Simulation summary

monoclinic Cs2SiS3 (C2/m), under uniaxial strain of +1% in the [100] direction by r²SCAN (remark: doubtful) → hole mass (harmonic mean over directions) 2.210 m_e
triclinic ICl3 (iodine trichloride) (P-1), external pressure of 1 GPa by r²SCAN+D3(BJ) → hole mass (harmonic mean over directions) 1.988 m_e
Se3Te2 (Cc), +3.6% biaxial strain in the (001) plane, other dimensions held by rev-vdW-DF2 → hole mass (harmonic mean over directions) 0.807 m_e, energy relative to the unstrained cell 3.977 meV/atom, mean in-plane stress, positive in tension 0.507 GPa
YInCl6 (C2/c) by rev-vdW-DF2 → hole mass (harmonic mean over directions) 1.502 m_e
TlGaSSe (P3m1) by AK13 → hole mass (harmonic mean over directions) 0.443 m_e
orthorhombic Cu2CdGeS4 (copper cadmium germanium sulfide) (Aem2) by r²SCAN (remark: doubtful) → hole mass (harmonic mean over directions) 0.339 m_e
alpha-SrSiO3 (C2/c), +1.2% uniaxial strain along [010] by GGA-PBEsol (remark: doubtful) → hole mass (harmonic mean over directions) 4.109 m_e
ScGeBiTe4, sheet, +0.75% biaxial strain in its plane by vdW-DF2 → hole mass (harmonic mean over directions) 0.660 m_e, energy relative to the unstrained cell 0.669 meV/atom, mean in-plane stress, positive in tension 0.671 N/m